With HSE06, we obtain for SrCa$_3$O$_{12}$ in C2 a mean Sr–neighbor distance (12 nearest neighbors) of 2.750 Å and a mean Ca–neighbor distance (12 nearest neighbors) of 2.679 Å.